How well do first-principles methods describe defect chalcopyrite ZnAl2Te4?

Lattice constant c: lab: 12.05 Å (defect chalcopyrite (uncertain), 298 K); 12 Å; 12.03 Å (chalcopyrite type) | calculated: PBEsol 11.79 Å; HSE06 11.87 Å; r2SCAN 11.9 Å
Lattice constant a: lab: 5.904 Å (defect chalcopyrite, 298 K, structure type marked uncertain) | calculated: r2SCAN 6.042 Å; HSE06 6.037 Å; PBEsol 5.966 Å
Density: lab: 4.95 g/cm³ (defect chalcopyrite, structure uncertain); 4.965 g/cm³ (chalcopyrite type, calculated from X-ray cell); 4.91 g/cm³ (chalcopyrite type, experimental density); 4.9 g/cm³ | calculated: r2SCAN 4.81 g/cm³; HSEsol 4.99 g/cm³; r2SCAN+rVV10 4.91 g/cm³; PBEsol 4.986 g/cm³; HSE06 4.8 g/cm³; r2SCANh 4.82 g/cm³; HSE06+D3 5.15 g/cm³